First-principles data

PET-OMat-S (machine-learned potential) predicts that monoclinic CoPdPt₆Si₂Ge₂ in Pm (1 + 1 superlattice) has a θ_D from the mean sound velocity of 204.2 K. r²SCAN predicts that monoclinic In₂GaAlSb₄ in Cm has a volume of 32.1 Å^3/atom. vdW-DF3-opt2 predicts that tetragonal Pt₂Pd₂SiGe in P4/nmm (2 + 2 superlattice) has a calculated energy gap of 0.00 eV. TM gives monoclinic V₂Rh in C2/m (remark: doubtful: it includes the strain energy of another functional's geometry) a formation enthalpy of -0.26 eV atom⁻¹. When Ti3Al (P63/mmc) is measured, the formation enthalpy is -100.4 kJ/mol (300 K). GGA-PBEsol predicts that Ti3Al in P63/mmc has a formation enthalpy of -0.29 eV atom⁻¹. PET-OMat-S (machine-learned potential) predicts that rhombohedral V₃Mo₃RhGa in R3̄ (2 + 2 superlattice) has a G_VRH of 84.78 GPa, a Hill-averaged Young's modulus of 223.3 GPa, a Poisson's ratio (Hill) of 0.317, a longitudinal sound speed in the polycrystalline material of 6.004 km/s, a transverse acoustic velocity v_T in polycrystalline form of 3.109 km/s and a θ_D from the mean sound velocity of 424.8 K. HSE gives monoclinic Co₂SiGe in C2/m (2 + 2 superlattice) a volume of 11.9 Å^3/atom. mBEEF predicts that hexagonal AlTe in P6₃/mmc has a formation enthalpy of -0.19 eV atom⁻¹.